Calculated properties

Compound & Case & Method & Remark & NQCC C_Q for ¹⁷O [MHz] \\
\hline
a-InGaZnO₄ (low density, 5.24 g/cc) & O atom (bonded to 1 In, 1 Ga and 1 Zn at 1.79 to 2.06 Å), defect-free, melt-quenched sample 5 & LAK on r2SCAN geometries & such values missed their lab check; a learned potential made the glass; the sign means little, as η is near 1 & -3.70 \\